r²SCAN predicts that PbGa2Se2Te2 (Cccm) has a ΔEf of -0.55 eV/atom.